Computed values

RhTa3 (space group Pm-3m); DFT-PBEsol; volume 17 Å³ per atom
W2Mo (space group I4/mmm); DFT-PBEsol; volume 16 Å³ per atom